When a C atom (bonded to H and 2 C, and to Pd of the surface) of intact adsorbed Ru(EtCp)2 on bare Pd(111) (coverage 0.95 per nm²) is calculated with RPBE ΔSCF on r²SCAN+rVV10 geometries (remark: not checked against measurements; partly dissociated, with a bond stretched by over 18%), the carbon 1s core-electron binding energy plus the adsorbate-free surface's work function, relative to C bonded to H, 2 C and Ru in gas-phase bis(ethylcyclopentadienyl)ruthenium(II) (1.43, 1.43 and 2.18 Å from its heavy neighbours) is -0.85 eV.
We ran DD-PBE0 on HSE06 geometries on the point defect Hg_Si in 4H-SiC (4H polytype, charge +1, spin 3/2, on the hexagonal site of Si, about C3v symmetry, nucleus: Si with 4 C at 1.88 to 1.89 Å, 3.36 Å from the atom with the most spin, mean of 3 alike) (remark: the isotropic part lacks core polarization) and found that its isotropic HFCC of ²⁹Si is 1.25 MHz and its ²⁹Si anisotropic hyperfine parameter b (with A∥ = a + 2b) is -0.11 MHz.
We ran HISS on O at an interstitial site in amorphous In-Ga-Zn oxide (In:Ga:Zn = 1:2:1 at. ratio) (at a site where it rests at charge 0 as a peroxide ion, with O bonded to In at 2.11 Å, In at 2.21 Å, and O bonded to Zn at 2.03 Å, Zn at 2.21 Å, In at 2.25 Å) (remark: a learned potential made the glass; not checked against measurements, and a related check on crystals missed; a single hole may be bound too weakly; one site in one model) and found that its effective U parameter (correlation energy) is -1.67 eV.
We ran r²SCAN+rVV10 on the reaction N2H4 → NHNH2* + H* (dissociative adsorption) on bare p(2×2) reconstruction of Ge(100), dimers buckled (1.28 nm² cell) (remark: not checked against measurements) and found that its adsorption energy before reaction (negative if bound) is -1.44 eV, its product energy referenced to the separated reactants is -1.04 eV and its ΔE_rxn from the separated reactants to the product, at the most favourable site found is -1.47 eV.
When (001)-oriented polar orthorhombic HfO2 (space group Pca2_1) between short-circuited (110)-oriented tungsten electrodes (8 cation planes thick, bcc W strained to fit the film, abrupt single-domain model, polarization counted from cubic fluorite, with 1/2 O removed for each outermost cation at its top interface, polarized away from the top interface) is calculated with PBEsol with a finer k-mesh on r²SCAN+rVV10 geometries (remark: the same calculation in HSE06 missed its lab check), the electron injection barrier at the electrode from which the polarization points away is 1.59 eV, the electron Schottky barrier height with polarization pointing toward the interface is 2.10 eV, the φBp at the interface where P points from the electrode into the film is 2.81 eV and the hole SBH at the interface on the head side of the polarization vector is 2.31 eV.
We ran r²SCAN on r²SCAN+rVV10 geometries on a surface Hf atom (bonded to 6 O, and to Cl of the adsorbate; 1.8 Å below the adsorbate-free surface's top heavy atom) beside the adsorbed product of the step O-H* + VOCl3 → O-VOCl2* + HCl on monoclinic HfO2(-111) hydroxylated to 2.3 bridged and 2.3 terminal OH groups/nm² (coverage 0.76 per nm²) (remark: the product may have lower forms) and found that its ground-state q_Bader(Hf) is 2.63 e and its atoms-in-molecules (AIM) charge on Hf with the core vacancy present and its charge counted is 2.77 e.
When a lone Pd atom adsorbed on Cl-covered Si(100)-2×1 (two Cl per dimer, one on each Si atom) is calculated with r²SCAN+rVV10 (remark: this method missed its lab check on metal adatoms; one such structure, met by chance), the Ead from the free atom, after surface incorporation or rearrangement is -4.090 eV.
We ran DFT-r2SCAN on Ru at the Σ = 5 (210)[001] symmetric tilt grain boundary in bcc W (substituting for W, 1.11 solute atoms per nm²) and found that its shortest Ru–W interatomic distance is 2.51 Å, its net atomic charge of the Ru solute from Bader analysis is -0.89 e and its segregation-induced normal expansion of the grain boundary, relative to the undecorated boundary is -0.02 Å.
When a Ge vacancy near the SiO2/strained Si0.5Ge0.5(001) interface (in-plane lattice parameter of Si) (4.9 Å into the Si0.5Ge0.5 from interface 2, at a site bonded to 2 Ge + 2 Si) is calculated with HISS (remark: one site in one model; one charge is only metastable; a nearby site is lower; a lower state of another sort isn't counted; the defect moves or rebonds away from this site; the same calculation in HSE06 missed its lab check), the -2/-3 trap level above the Si0.5Ge0.5 valence band edge is 1.72 eV.
We ran DD-PBE0 on HSE06 geometries on Vac_Al–N_O in θ-Al2O3 (No. 12) (charge -1, spin 1/2, on the Al site with 4 O at a mean 1.77 Å and the O site with 3 Al at a mean 1.79 Å, about C1 symmetry, nucleus: Al with 5 O at 1.82 to 1.97 Å and 1 N at 2.02 Å, part of the defect, 2.02 Å from the atom with the most spin) (remark: this charge is never the stable one) and found that its N↑ − N↓ in the atom's Voronoi cell is 0.000 electrons.
We ran DFT-r2SCAN on the point defect Mo_i in GaAs (net spin 1 μB at charge +1 and 0 μB at charge 0) (remark: this method missed its lab check) and found that its trap level Et − Ev (+1/0) is 0.63 eV and its trap depth Ec − Et (+1/0) is 0.33 eV.
We ran HSE06 ΔSCF on r²SCAN geometries on Al on Ga's site next to interstitial N in wurtzite GaN (P63mc) (charge +3, atom: Ga with 4 N at 1.87 to 2.34 Å, 2.8 Å from the defect) (remark: such values missed their lab check, which had only other elements) and found that its Ga 2p XPS chemical shift relative to the defect-free host is 1.98 eV.